DFT results

Calculations on rhombohedral Al7Ag2CaSr2 (R-3m) with DFT (r2SCAN) yield a mean atoms-in-molecules (AIM) basin volume for Sr of 19.1 Å³, a mean atoms-in-molecules (AIM) basin volume for Ca of 15.1 Å³, a mean atoms-in-molecules (AIM) basin volume for Ag of 26.5 Å³ and a mean atoms-in-molecules (AIM) basin volume for Al of 21.4 Å³.

With r²SCAN+U, we obtain for orthorhombic Fe2HPO3F2 (Pnma) a Fe 3d PDOS per atom integrated over occupied states of 6.1, an occupied Fe 3d band center relative to the valence band maximum of -3.35 eV, a H 1s PDOS per atom integrated over occupied states of 1.0, an occupied H 1s band center relative to the valence band maximum of -5.81 eV, a P 3p PDOS per atom integrated over occupied states of 1.5 and an occupied P 3p band center relative to the valence band maximum of -7.11 eV.

Calculations on monoclinic Th2KCs3Te6 (C2/m) with r²SCAN+rVV10 yield a closest Th–Te contact distance of 2.97 Å, a closest K–Te contact distance of 3.44 Å and a closest Cs–Te contact distance of 3.68 Å.

With DFT (r2SCAN), we obtain for monoclinic Au2PtBa2 (C2/m) a formation energy from the elements of -0.81 eV per atom.